Calculations on PtPdSi (No. 129) with PBEsol yield an E_form of -0.68 eV atom⁻¹. Calculations on AgRuNi2C (No. 123) with r2SCAN yield an E_form of 0.25 eV atom⁻¹.